DFT results

Task: estimate the HSE06 result for zinc blende GaP.
Answer: calculated energy band gap 2.26 eV
When GaP (F-43m) is measured, the band gap is 2.25 eV (zincblende, indirect).

Q: What does HSE06+D3 give for Al2S3 (space group R3m, no. 160)?
A: The calculated energy band gap is 2.83 eV.
In experiments on Al2S3 (P61), the band gap is 4.1 eV.

Task: estimate the r²SCAN result for Ru3Ta2La (space group R3m, no. 160).
Answer: net spin moment 0.00 Bohr magnetons per atom

Task: estimate the r2SCAN+rVV10 result for SnCrO4F2 (space group C2/m, no. 12).
Answer: V/N 13.5 Å3/atom

Task: estimate the r²SCAN result for the HfIn2Y6N9(11-22) surface (space group P-31m, no. 162).
Answer: work function Φ 1.98 eV

Task: estimate the r2SCAN+rVV10 result for the HgRaTe2(213) surface (space group I4/mcm, no. 140) (remark: perhaps lowered by a distortion).
Answer: surface energy per unit area 0.39 J m⁻²

Task: estimate the r2SCAN+U+rVV10 result for V2Mn23O50 (space group C2/m, no. 12).
Answer: net spin moment 0.95 Bohr magnetons per atom

Q: What does HSE06 give for Co2Mg7O9 (space group C2/m, no. 12)?
A: The E_form is -2.51 eV atom⁻¹.